{"formula": "potassium silver arsenide K₃Ag₃As₂", "sg": "R-3m, #166", "case": "As vacancy", "xc": "DD-RSH-CAM", "(0/+1) thermodynamic transition level above the valence band edge [eV]": 1.77, "(0/+1) thermodynamic transition level below the conduction band edge [eV]": 0.28}
{"formula": "ordered Ga₀.₅Al₀.₅Sb", "sg": "I-42d, #122", "case": "Sb on the Ga site", "xc": "DD-RSH-CAM", "(+1/+2) thermodynamic transition level above the valence band edge [eV]": 0.44, "(0/+1) thermodynamic transition level below the conduction band edge [eV]": 0.66, "(-1/0) thermodynamic transition level above the valence band edge [eV]": 1.38, "(-1/0) thermodynamic transition level below the conduction band edge [eV]": 0.09}
{"formula": "melt-quenched amorphous In₂O₃", "case": "N-on-O substitution, site average", "xc": "DFT-r2SCAN", "remark": "the same calculation in HSE06 failed its lab check; a learned potential made the glass", "(0/+1) thermodynamic transition level above the valence band edge [eV]": 0.86, "(-1/0) thermodynamic transition level above the valence band edge [eV]": 0.92, "(-1/+1) thermodynamic transition level above the valence band edge [eV]": 0.89}
{"formula": "RbLaW2O8", "sg": "C2/m", "case": "Mg on La's site", "xc": "r²SCAN with HSE06 band edges", "(+2/+3) thermodynamic transition level above the valence band edge [eV]": 0.18}
{"formula": "rutile SnO2", "sg": "P42/mnm", "case": "interstitial K", "xc": "r²SCAN with HSE06 band edges", "(0/+1) thermodynamic transition level above the valence band edge [eV]": 2.81, "(0/+1) thermodynamic transition level below the conduction band edge [eV]": 0.02}
{"formula": "double perovskite Sr₂NdTaO₆", "case": "Nd vacancy", "xc": "DFT-HSE06", "remark": "4f levels left out", "(+2/+3) thermodynamic transition level above the valence band edge [eV]": 0.91, "(+1/+2) thermodynamic transition level above the valence band edge [eV]": 1.21, "(+1/+2) thermodynamic transition level below the conduction band edge [eV]": 4.07, "(0/+1) thermodynamic transition level above the valence band edge [eV]": 1.26, "(0/+1) thermodynamic transition level below the conduction band edge [eV]": 4.01}
{"formula": "Hf2(CN2)N2", "sg": "P-3m1", "case": "Hf vacancy", "xc": "DFT-HSE06", "(+1/+2) thermodynamic transition level above the valence band edge [eV]": 1.72, "(+1/+2) thermodynamic transition level below the conduction band edge [eV]": 1.82}
{"formula": "gallium nitride GaN", "case": "Sn-on-Ga substitution", "xc": "DFT-HSE06", "remark": "further charges may be stable", "(0/+1) thermodynamic transition level above the valence band edge [eV]": 3.17}